A Hg_Al center in tetragonal IrAl2O6 [No. 136] (1 in 8) was studied in PBEsol, where its density of states within about 0.4 eV of the Fermi energy equals 0.439 states/eV per atom. A C_N center in hexagonal ordered Sc1.5In0.5N [No. 194] (1 in 12) was studied in r2SCAN+SOC (remark: doubtful), where its density of states within about 0.4 eV of the Fermi energy equals 0.327 states/eV per atom. A Mg_Zn center in hexagonal NbIrZn [No. 189] (1 in 9) was studied in LDA, where its density of states within about 0.4 eV of the Fermi energy equals 0.734 states/eV per atom. An Ir_Pt center in orthorhombic TiWCoPt [No. 47] (1 in 8) was studied in r²SCAN, where its density of states within about 0.4 eV of the Fermi energy equals 0.841 states/eV per atom. ZrCo2Al [Pm-3m] was studied in HSE12s, where its density of states within about 0.4 eV of the Fermi energy equals 0.338 states/eV per atom, its DOS spin polarization near EF equals 7.35 % and its highest spin moment of any atom equals 1.866 Bohr magnetons. A neutral Ir vacancy (next to 6 Ca and 3 Sn) in CaIrSn [P31m] (27-atom cell) was studied in revTPSS, where its density of states within about 0.4 eV of the Fermi energy equals 0.494 states/eV per atom. A v_N (q = 0) center in trigonal V4CP2N [No. 164] (32-atom cell) was studied in r2SCAN+rVV10, where its density of states within about 0.4 eV of the Fermi energy equals 0.502 states/eV per atom. A Hf_Y (q = 0) center in orthorhombic YHf2N3 [No. 71] (30-atom cell) was studied in PBEsol, where its density of states within about 0.4 eV of the Fermi energy equals 0.269 states/eV per atom. Measurements on V2O3 (R-3c) find an ordered moment of 1.2 μB (for V). corundum-type V2O3 [R-3c] was studied in rVV10, where its density of states within about 0.4 eV of the Fermi energy equals 0.743 states/eV per atom, its DOS spin polarization near EF equals 49.08 % and its highest spin moment of any atom equals 1.138 Bohr magnetons. tetragonal Zr3NbAl12 [No. 99] was studied in HSE06, where its density of states within about 0.4 eV of the Fermi energy equals 0.234 states/eV per atom. Within PBEsol, Cd substituting for In in ZrNi4In [F-43m] (1 in 4) is found to have a density of states within about 0.4 eV of the Fermi energy of 0.811 states/eV per atom. Within HSE06, CaY2GaO [P4/mmm] is found to have a density of states within about 0.4 eV of the Fermi energy of 0.358 states/eV per atom, a Hill shear modulus of 58.03 GPa, a Hill-averaged Young's modulus of 139.8 GPa, an elastic stiffness constant C11 of 166.8 GPa, an elastic stiffness constant C12 of 44.96 GPa and an elastic stiffness constant C13 of 36.43 GPa. Mo substituting for Ti (site 2 of 4) in Ti4Cu3Al [P4mm] (1 in 16) was studied in r²SCAN, where its density of states within about 0.4 eV of the Fermi energy equals 0.585 states/eV per atom. A Si_In center in hexagonal Mg2Ni3In3 [No. 193] (1 in 12) was studied in mBEEF, where its density of states within about 0.4 eV of the Fermi energy equals 0.366 states/eV per atom. An In_Sb center in triclinic CaPt5Sb [No. 2] (1 in 6) was studied in PBEsol (remark: doubtful: the cells may differ in a second way, such as a distortion that only some of them made, so their differences needn't come from the stated change), where its density of states within about 0.4 eV of the Fermi energy equals 0.634 states/eV per atom. Within HISS, Sc3RhAu2 [P4/mmm] is found to have a density of states within about 0.4 eV of the Fermi energy of 0.406 states/eV per atom. A Li_Hf center in tetragonal Co2HfSi2 [No. 139] (1 in 5) was studied in rMS-RPBEl, where its density of states within about 0.4 eV of the Fermi energy equals 0.426 states/eV per atom. A v_Mn (q = 0) center in cubic V6MnIn [No. 200] (32-atom cell) was studied in HSE12s, where its density of states within about 0.4 eV of the Fermi energy equals 0.782 states/eV per atom. A V_Ge (q = 0) center (site 3 of 6) in rhombohedral SnGe6 [No. 166] (42-atom cell) was studied in GFN1-xTB (tight binding), where its density of states within about 0.4 eV of the Fermi energy equals 0.240 states/eV per atom. A Li_Ag center in orthorhombic PtAg2Cu3 [No. 47] (1 in 12) was studied in r2SCAN+D3(BJ), where its density of states within about 0.4 eV of the Fermi energy equals 0.319 states/eV per atom. Within r²SCAN, a neutral C interstitial in RuRhPt6 [P4/mmm] (32-atom cell) is found to have a density of states within about 0.4 eV of the Fermi energy of 1.321 states/eV per atom. Within PBEsol, WP2 [C2/m] is found to have a density of states within about 0.4 eV of the Fermi energy of 0.303 states/eV per atom. An In_Zn center (6-fold site) in hexagonal ScZn2 [No. 194] (1 in 24) was studied in PBEsol, where its density of states within about 0.4 eV of the Fermi energy equals 0.847 states/eV per atom. Within r²SCAN, a neutral W vacancy (next to 4 Ta, 3 Ti and 1 W) in TiTaW2 [P-3m1] (36-atom cell) is found to have a density of states within about 0.4 eV of the Fermi energy of 1.018 states/eV per atom.